{"compound": "CuAg₃Sb₄", "space_group": "Cm", "method": "r²SCAN-L", "remark": "doubtful: it includes the strain energy of another functional's geometry", "energy relative to the composition-weighted average of AgSb and CuSb in their Cmcm forms [meV per atom]": 12.97}
{"compound": "CuAgSb2", "space_group": "Pm", "method": "r²SCAN", "remark": "doubtful: it includes the strain energy of another functional's geometry", "energy relative to the composition-weighted average of AgSb and CuSb in their Cmcm forms [meV per atom]": 34.00}